Computed values

When a Si self-interstitial paired with substitutional As in Si (total magnetic moment 0 μB for q = +3 and 1 μB for q = +2) is calculated with HISS (remark: one charge is never the lowest (negative U); the pair isn't bound at some charges; the carrier changes its orbital on the way; other motions may carry the capture; such barriers missed their lab check, and real ones can be far lower), the Marcus barrier height for electron trapping at the defect with charge +3 is 0.37 eV.